DFT results

With r2SCAN, we obtain for ZrTi3Si2Ge2 [Pm] (-0.5% biaxial strain in the (001) plane) a longest distance from Ge to its first shell of neighbours of 2.867 Å and a strain normal to the (001) plane of 0.458 %.
Calculations on Ni₂GaSb [Pmn2₁] (+2.4% biaxial strain parallel to (001)) with PET-MAD-S 1.6 (machine-learned potential) yield a volume of 14.9 Å³/atom.
Calculations on ordered NiGe₀.₅Si₀.₅ [Pmc2₁] with SevenNet-l3i5 (machine-learned potential) yield a lowest optical phonon at the zone centre (negative if imaginary) of 114.8 cm⁻¹.
With r2SCAN, we obtain for scandium tantalate [P-4m2] a formation energy of -3.36 eV/atom.
With optB88-vdW, we obtain for rocksalt silver(I) fluoride [Fm-3m] a density of states within about 0.2 eV of the Fermi level of 0.614 states/eV per atom and a mean Fermi velocity of 1.614 10⁵ m/s.
Calculations on lithium hexafluorotitanate [P4₂/mnm] (-3% biaxial strain parallel to (001)) with PBEsol yield a lowest optical phonon at the zone centre (negative if imaginary) of 53.27 cm⁻¹.
With GLLB-SC, we obtain for GaAl₂As₃ [Imm2] (pressurized to 4.5 GPa) a hole mass (harmonic mean over directions) of 0.248 m_e.
With r2SCAN, we obtain for ordered In₀.₃₇₅Al₀.₆₂₅Sb [P3m1] a density of 4.776 g/cm³, a mean distance to the nearest neighbour of 2.713 Å, a lattice constant a of 4.455 Å, a lattice constant c of 29.40 Å and a mean distance from the Sb site to its 4 nearest neighbours of 2.739 Å.